First-principles data

Li3UO4 [I4/mmm] was studied in r²SCAN+U, where its E$_{form}$ equals -2.8 eV/atom.
MgCrVO$_4$ [Imma, orthorhombic] was studied in r²SCAN+U, with HSE06's ε∞, where its max. Gamma-point phonon frequency (incl. LO/TO splitting) equals 742 1/cm and its highest principal index of refraction equals 2.05.
perovskite NdScO$_3$ was studied in HSE06, where its κ$_{lat}$ (a axis, 300 K, HSE06 BTE) equals 4.75 W/(m K), its HSE06-BTE κ$_l$ ∥ b at 300 K equals 4.76 W/(m K), its component of the lattice thermal conductivity tensor along c at 300 K (DFT-HSE06, BTE) equals 5.52 W/(m K), its phonon mean free path at 50% cumulative lattice thermal conductivity at 300 K (BTE, HSE06) equals 75.8 nm, its directionally averaged lattice thermal conductivity κ$_L$ of the isotopically pure crystal at 300 K from the HSE06 phonon BTE equals 5.05 W/(m K) and its 4-phonon scattering normalised by total scattering for heat-transporting modes at 300 K (phonon Boltzmann equation, HSE06 hybrid DFT) equals 8.9 %.
Within r²SCAN+rVV10, ScSbTe$_3$ [Pnma, orthorhombic] is found to have a G-modulus of 15 GPa and a Young's modulus (Y) of 37 GPa.
CaRh$_2$B$_2$ [Fddd, orthorhombic] was studied in r²SCAN, with independent particles, where its extinction coefficient κ of the film at a wavelength of 248 nm equals 1.63 and its n$_{film}$(248 nm) equals 1.76.
Within r2SCAN, RbAu$_3$Ga$_2$ [Pnma, orthorhombic] is found to have an E$_{form}$ of -0.4 eV/atom.
PbPt$_2$Te$_3$ [P$\bar{3}$m1, trigonal] was studied in r2SCAN, where its ratio of the second-largest to the largest principal plasma energy equals 1, its solar absorptance of a flat surface equals 42 %, its visible light transmission (VLT) at 10 nm film thickness equals 20 %, its plasmonic quality factor −ε$_1$/ε$_2$ at 633 nm equals 0.00, its optical reflectivity at a wavelength of 633 nm equals 57 % and its ΔR between polarizations at 633 nm equals 7 points.
Within Boltzmann equation in r²SCAN+rVV10, with Se's mass set to 127.6, famatinite-type Cu$_3$SbSe$_4$ (temperature: 300, mass of: Se, mass: 127.6) (remark: without scattering by electrons) is found to have a b-direction κ$_{ph}$ at 300 K from the Peierls–Boltzmann equation at the r²SCAN level, with one element assigned a different atomic mass of 5.39 W/(m K) and a c-axis lattice thermal conductivity at 300 K from the Boltzmann transport equation in r2SCAN with the atomic mass of one element altered of 4.27 W/(m K).